Formula; Space group; System; Theory; Remark; Result
tetragonal TiBaO3; P4mm, tetragonal; potassium on the titanium site; DFT (r2SCAN); the perfect host is probably unstable at 0 K; "distance from the K atom to its nearest neighbour, O (charge +1) 2.38 Å; displacement of the K atom from the lattice site (charge +1) 0.46 Å; distance from the K atom to its nearest neighbour, O (charge -3) 2.27 Å; displacement of the K atom from the lattice site (charge -3) 0.06 Å"
Al2MgO4 spinel; Fd-3m, cubic; interstitial potassium atom; hybrid DFT (HSE06); -; distance from the K atom to its nearest neighbour, O (charge +1) 2.09 Å